Computed values

Compound  Method  Remark  ΔH<sub>rxn</sub> at 298 K [kJ/mol]
gas-phase ligand-exchange reaction HfHI<sub>3</sub> + AlH<sub>3</sub> → HfH<sub>2</sub>I<sub>2</sub> + AlH<sub>2</sub>I  r²SCAN-D4//ωB97X-D3(BJ)  not checked against measurements  48.0